DFT results

Q: What does HSE06 give for rhombohedral Mo2NbTe4Se2 [R3m, rhombohedral]?
A: The calculated E_gap is 0.0 eV.

Task: estimate the r²SCAN result for tetragonal ordered Ba0.2Ca0.8Mg [P4/mmm, tetragonal].
Answer: calculated E_gap 0.0 eV